Fe₇Co₂ (space group P3̄m1), (0001) surface, 21.8 Å film by PBEsol => net moment 2.3 μB/atom
SrNi3 (space group R-3m) by PBEsol => net moment 0.2 μB/atom
Sr₂Bi₂NiTe₂O₁₂ (space group R3̄) by PBEsol => net moment 0.1 μB/atom
HfNb₂TiO₈ (space group Cmm2) by r²SCAN => net moment 0.2 μB/atom
MnS6F2 (space group C2/m), sheet, 1 layer by SOGGA (remark: not the ground state) => net moment 0.6 μB/atom
Mn₃Au₄ (space group I4/mmm) by AM05 (remark: not the ground state) => net moment 1.6 μB/atom
AgNi2GaF8 (space group Cmmm) by r2SCAN+rVV10 => net moment 0.3 μB/atom
Rb2NaRuF6 (space group Fm-3m) by BEEF-vdW => net moment 0.1 μB/atom
Ca₃Co₄Ga₂ (space group C2/m), (110) surface, 7.6 Å film by HSE06 => net moment 0.7 μB/atom
Sc₆ReO₁₂ (space group R3̄), (101̄1) surface, 11.7 Å film by HSE06 => net moment 0.1 μB/atom
NiGaSn₂O₆ (space group R3) by r²SCAN => net moment 0.2 μB/atom
Mo4CoGaSe8 (space group F-43m) by HSE06 => net moment 0.1 μB/atom
CdMn₂Br₆ (space group C2/m) by N12 => net moment 1.1 μB/atom
Ca2VO4 (space group Pbam) by TASK => net moment 0.1 μB/atom
TbCuGe (space group P6₃mc), (112̄0) surface, 4.2 Å film by PBEsol => net moment 2.0 μB/atom
EuAgCuGe₂ (space group F222) by HSE06 => net moment 1.4 μB/atom
Ba₂CaRuO₆ (space group Fm3̄m) by PBEsol+SOC (remark: not the ground state) => net moment 0.2 μB/atom
Hf₂CoNi₆, (001) film, about 12 Å thick (on the ordered crystal's own axes), with Pt for the outermost Ni by PBEsol => net moment 0.2 μB/atom
YCrO4 (space group I41/amd), (110) surface, 7.5 Å film by r²SCAN => net moment 0.2 μB/atom
Mo₄AlS₈ (space group I4̄m2) by HISS => net moment 0.1 μB/atom
CrRh₃ (space group Pm3̄m), (111) surface, 4.3 Å film by r2SCAN+rVV10 (remark: doubtful) => net moment 0.3 μB/atom
La7NdRh2Ag6 (space group Fmm2) by HISS => net moment 0.1 μB/atom
Fe₃Si₄ (space group C2/m), (010) surface, 7.2 Å film by r²SCAN => net moment 0.9 μB/atom
Ti₂Pd₂Ag, (100) film, about 15 Å thick (on the ordered crystal's own axes), with Au for the outermost Pd by r²SCAN => net moment 0.3 μB/atom
MnFeGe (space group Pmmn), (010) surface, 3.8 Å film by r²SCAN => net moment 2.2 μB/atom
Mn₂IrO₄ (space group Cmmm) by PBEsol => net moment 1.3 μB/atom
Co₃Ga, (100) film, about 7 Å thick, with In for the outermost Ga by r²SCAN => net moment 1.3 μB/atom
Sc₂CoIn (space group P4/mmm) by LDA => net moment 0.1 μB/atom
Ti₃Cu₄Al₂ (space group P3̄m1), (112̄0) surface, 8.5 Å film by LDA => net moment 0.2 μB/atom
FeIn₂S₄ (space group I4̄2m) by LDA+SOC => net moment 0.6 μB/atom
FeRh4PtGa2 (space group P4/mmm) by PBEsol => net moment 0.5 μB/atom
ScVO3 (space group R-3), (0001) surface, 9.3 Å film by PBEsol => net moment 0.4 μB/atom